First-principles data

AgGa2Se4 in P-42m, neutral Ga vacancy, 28-atom cell
functional: DFT (PBEsol)
DOS within ~0.4 eV of E_F: 0.382 states/eV per atom

Zr8ZnCd3O2 in P1
functional: SevenNet-0 (machine-learned potential)
remark: doubtful: it relaxed to a cell whose proportions differ from the given one's by over 8%
v_t (polycrystal): 2.186 km s⁻¹
elastic-constant Debye temperature T_D: 269.4 K